{"formula": "La₂AgZn₃Ga₄", "sg": "P4̄m2, No. 115", "case": "neutral missing zinc atom (5-fold site), 30-atom cell", "xc": "r2SCAN+SOC", "density of states within about 0.4 eV of the Fermi level [states/eV per atom]": 0.425}
{"formula": "VNi14Ge", "sg": "P4/mmm", "case": "neutral O interstitial, 32-atom cell", "xc": "OFR2", "density of states within about 0.4 eV of the Fermi level [states/eV per atom]": 1.244, "spin polarisation near the Fermi level [%]": -38.81, "net spin moment of the cell [μB]": 8.733, "largest spin moment on one atom [μB]": 0.575}
{"formula": "Li₂NiCu₉", "sg": "P3̄m1, No. 164", "xc": "WC", "density of states within about 0.4 eV of the Fermi level [states/eV per atom]": 0.355, "energy of mixing from LiCu3 and NiCu3 in the Pm-3m structure [meV/atom]": -14.25}
{"formula": "CaMg5Sc4", "sg": "P4/mmm", "case": "neutral Sc vacancy (next to 8 Mg and 6 Sc), 40-atom cell", "xc": "BEEF-vdW", "density of states within about 0.4 eV of the Fermi level [states/eV per atom]": 1.106}
{"formula": "Hf₃Ru₄Ge", "sg": "Pmmm, No. 47", "case": "silicon atom occupying a germanium lattice site, 1 in 4", "xc": "GGA-PBEsol", "density of states within about 0.4 eV of the Fermi level [states/eV per atom]": 0.279}
{"formula": "Fe₂NiGa", "sg": "P4/mmm, No. 123", "xc": "HSE06", "density of states within about 0.4 eV of the Fermi level [states/eV per atom]": 0.340, "spin polarisation near the Fermi level [%]": -25.85, "largest spin moment on one atom [μB]": 3.171}
{"formula": "EuFe₄Al₈", "sg": "I4/mmm, No. 139", "case": "neutral oxygen interstitial, 26-atom cell", "xc": "HSE06", "density of states within about 0.4 eV of the Fermi level [states/eV per atom]": 0.281, "spin polarisation near the Fermi level [%]": -17.06, "net spin moment of the cell [μB]": 32.63, "largest spin moment on one atom [μB]": 6.780}
{"formula": "Zr₂Al₃", "sg": "Fdd2, No. 43", "case": "tin atom occupying an aluminum lattice site (10-fold site), 1 in 18", "xc": "HSE06", "density of states within about 0.4 eV of the Fermi level [states/eV per atom]": 0.377}